| formula | symmetry | system | method | remark | result |
|---|---|---|---|---|---|
| the reaction Si(CH3)2(N(C(CH3)(NCH3))(CH3))* → Me-amd* + Si(CH3)2* on Ir(111) | - | Me-amd: N,N'-dimethylacetamidinate | optB88-vdW//rev-vdW-DF2 | the same calculation in rev-vdW-DF2 missed its lab check | forward activation barrier from the adsorbed reactant 0.32 eV |
| amorphous oxide with a metal composition of In:Ga:Zn = 1:3:6 | - | O atom (bonded to 1 In and 3 Zn at 1.90 to 2.15 Å), pristine, quenched model 4 | LAK on r2SCAN geometries | such values missed their lab check; a learned potential made the glass | ¹⁷O quadrupole coupling constant (C_Q) -2.94 MHz |
| m-Hf0.5Zr0.5O2 (011) slab in vacuum (P21/c, 8 cation layers) | - | Hf and Zr alternating plane by plane, 1 surface O swapped for 2 F apiece on each side of a cell of area 38 Å² | r2SCAN+rVV10 | not checked against measurements | expansion (+) or contraction (−) of the 7–8 cation layer spacing relative to bulk (numbering starts at the face with the higher vacuum level) -7.3 % |
| molybdenite (molybdenum disulphide) | P6_3/mmc | K dopant on a Mo site (KMo) | DD-RSH-CAM | not converged with the cell's size; a lower state may be missing | zero-phonon line for electron capture in charge state -1 0.82 eV; reorganisation energy λ for electron capture by a centre of charge -1 0.17 eV; average phonon energy for electron capture in charge state -1 23 meV; Huang–Rhys factor (lower bound) for electron capture in the -1 charge state 7.5; classical electron capture barrier for charge state -1 0.61 eV; PL band maximum ħω_max for radiative capture of a CBM electron in charge state -1 0.65 eV |
| nitrided Si(110)/SiO2 stack | - | Si atom (bonded to 1 O at 1.62 Å, 1 N at 1.75 Å and 2 Si at 2.30 to 2.38 Å; 1.8 Å from the defect's centre; 0.8 Å into the Si from the interface) at an N dangling bond (backed by two Si) (charge 0; spin moment 1 μB; 0.2 Å into the Si from the interface) in a stack | PBEsol ΔSCF on HSE06 geometries | atoms' shifts narrowly missed their lab check; one small model of the interface; the mean of any spin-split line; the defect has rebonded away from its first site; the frozen core made Si's shifts 12% too large in test molecules | Si 2p binding energy shift with respect to the same atom without the defect 0.71 eV |
| SiO2 on polar-face GaN | - | O vacancy (charge +2; 4.4 Å into the amorphous SiO2 from the interface at the Ga face (0001) of GaN; nearest its centre are O at 0.2 Å, Si at 1.5 Å and Si at 1.8 Å) in a stack | PBEsol on HSE06 geometries | atoms' shifts narrowly missed their lab check; one small model of the interface; includes a wider rearrangement of the stack; atoms move off their sites; the defect has rebonded away from its first site | initial-state contribution to the defect-induced O 1s binding-energy shift ΔEB of an individual atom 2.8 Å from the defect center (algebraically 3rd highest of 3 distinct shifts at that distance) 0.63 eV; initial-state contribution to the defect-induced O 1s binding-energy shift ΔEB of an individual atom 2.8 Å from the defect center (algebraically 2nd highest of 3 distinct shifts at that distance) 0.85 eV; defect-induced initial-state O 1s binding-energy shift for one atom 2.8 Å from the defect center (highest value among 3 site types at that distance) 2.38 eV; defect-induced initial-state O 1s core-level shift for one atom 3.3 Å from the defect center 0.61 eV; initial-state ΔBE(Si 2p) due to the defect (single atom, lower ΔBE of 2 site types 3.6 Å from defect center) 0.37 eV; change in Si 2p binding energy on introducing the defect (initial-state model, single atom, higher in value of 2 kinds of site 3.6 Å from the defect centre) 0.95 eV |
| gas-phase reaction HfCp2Cl2 + cyclo[OSiH2OSiH2] → Hf(OSiH2OSiH2Cl)Cp2Cl | - | second reactant: a molecular model of a siloxane ring of two Si; surface modeled: silica | PBE0-D3(BJ)//ωB97X-D3(BJ) | not checked against measurements | activation enthalpy at 298 K relative to the separated reactants on the singlet surface -20.7 kJ/mol |
| a-HfO2 slab with 6.7 surface OH per nm² | - | inhibitor layer of methoxytrimethylsilane (bound by SiMe3(OMe) + H* → SiC3H9* + CH4O), A = 1.19 nm² per cell | ωB97M-V//r2SCAN+rVV10 | r2SCAN+rVV10 missed its lab check on layers' densities and losses; one patch of a glass that a learned potential made | reaction energy per additional molecule on increasing the coverage from 0 to 0.8 nm⁻² -0.49 eV; reaction energy per additional molecule on increasing the coverage from 0.8 to 1.7 nm⁻² -0.57 eV; reaction energy per additional molecule on increasing the coverage from 1.7 to 2.5 nm⁻² -0.21 eV; reaction energy per additional molecule on increasing the coverage from 2.5 to 3.3 nm⁻² -0.06 eV |
| gaseous TiF(OH)2⁻ | - | singlet, anion of: fluorodihydroxotitanium | ωB97M-V//ωB97X-D3(BJ) | - | ΔE_elec(triplet − singlet) 0.20 eV |
| HfF4(100) with one added HfF4 unit | - | reaction Hf* + NH3(g) → Hf(NH3)* at the added Hf atom (originally bonded to 6 F), 1.52 nm² cell | r2SCAN+rVV10 | not checked against measurements | energy of reaction for ligand uptake -1.75 eV |
| low-density amorphous InGaZnO4 (4.75 g/cm³) | - | Zn atom (bonded to 4 O at 1.93 to 1.99 Å), pristine, quenched model 4 | r2SCAN | such values missed their lab check; a learned potential made the glass | ⁶⁷Zn NQCC (C_Q) -12.5 MHz; electric-field-gradient (EFG) asymmetry η 0.42 |
| polar Pca2₁ phase of ZrO2 with 12.5 cat.% Te | - | stress-free, one Zr28Te4O64 SQS, homogeneous ferroelectric reversal, oxygen shifting across the cation planes via the Pbcm phase | PBEsol | the same calculation in r2SCAN+rVV10 missed its lab check; real films switch at far lower fields | homogeneous-switching coercive field from the path's steepest slope, forward 16.5 MV/cm; backward intrinsic coercive field (maximum-slope estimate from the switching path) 16.9 MV/cm |